{"compound": "monoclinic zirconia", "system": "O–H complex (O_i–H_i), charge +1, at a 3-fold site of O, C1 symmetry, local vibrational mode: the highest of 3, mainly a stretch of O-H", "method": "RPBE at r2SCAN's lattice", "harmonic wavenumber [cm-1]": 3491}